compound  space group  system  functional  remark  result
C-type Y2O3  -  germanium–calcium defect pair (GeY–CaY), charge +2, spin 1, on the Y site with 6 O at a mean 2.28 Å and the Y site with 6 O at a mean 2.28 Å, about C1 symmetry, nucleus: O with 3 Y at 2.25 to 2.35 Å, 4.65 Å from the atom with the most spin  HSE06  -  principal ¹⁷O hyperfine value (smallest in size) 39.9 MHz; principal ¹⁷O hyperfine value (middle in size) 40.7 MHz; principal ¹⁷O hyperfine value (largest in size) -144 MHz; core-polarization part of the isotropic ¹⁷O hyperfine coupling 52.2 MHz
the reaction CuCl* → Cu* + Cl* on Al/Cu-terminated θ-CuAl2(101)  -  -  RPBE//rev-vdW-DF2  it probably has a faster way to split  activation barrier from the adsorbed reactant 0.07 eV; energy of the transition state relative to the gas-phase reactant -2.73 eV
•Si≡O3 defect near the interface of SiO2 on Si-strained Si0.75Ge0.25(110)  -  4.3 Å into the amorphous SiO2 from interface 2, total charge 0, reaction: Si-H → bare Si + H on a nearby anion  HSE06 + transition-state theory with a kT/h prefactor  one path at one site in one model; this method missed its lab check  log10 of the zero-point-corrected forward rate per second (at 125 °C) -33.6; log10 of the zero-point-corrected forward rate per second (at 400 °C) -14.4
amorphous Ga2O3  -  one Ne atom, at one cell's bottleneck, in a ring of 4 Ga and 4 O atoms, centred 1.59 Å from the nearest atom of the undisturbed glass, closest contact Ne to O 2.20 Å  r²SCAN on r²SCAN+rVV10 geometries  not checked against measurements; a learned potential made the glass  barrier to permeation (highest point of the easiest path through the glass, relative to the free gas) 2.52 eV; barrier to diffusion (highest point of the easiest path through the glass, relative to the lowest site) 2.31 eV
adjacent substitutional niobium (on the molybdenum site) and oxygen (on the tellurium site) in free-standing monolayer 2H-MoTe2  -  -  r²SCAN+rVV10  not checked against measurements  binding energy (positive if they attract) (between neutral defects) 0.39 eV
a-InGaZnO (In:Ga:Zn = 5:1:6)  -  O atom (neighbours Ga at 2.07 Å (which has 4 O), In at 2.16 Å (4 O), In at 2.18 Å (5 O), Zn at 2.18 Å (5 O); 2.15 Å from the defect) at an O vacancy (charge 0; the missing O was bonded to 2 In and 1 Ga; nearest metals In at 1.6 Å, Ga at 1.7 Å, In at 2.4 Å, Zn at 3.3 Å and In at 3.6 Å)  HSE06 on r²SCAN geometries  such values missed their lab check; a learned potential made the glass; it may ionize in a larger cell  quadrupole coupling C_Q of ¹⁷O -2.50 MHz; field-gradient asymmetry η 0.79
clean Si(001)-2×1  -  band of the symmetric Si-Cl stretch of Cl bonded to Si (mixed with the motion of the slab's own bonds; Ge-Si stretch of Si bonded to three Cl and Ge; the lower in wavenumber of 2 such; one mode per cell) at the reacting site after the step SiHCl3(g) → SiCl3* + H* (at the two atoms of one dimer (bare Si and bare Ge)), 2.4 nm² cell  r²SCAN+rVV10  not checked against measurements; the product may have lower forms; less sure, as it couples to atoms that were held  infrared intensity (per cell, field normal to the surface) 0.2 km/mol
TiSi2  P6222  C40 structure  r2SCAN  -  Bader charge of Ti (on the site beside 10 Si) 1.23 e; Bader charge of Si (on the site beside 5 Si and 5 Ti) -0.62 e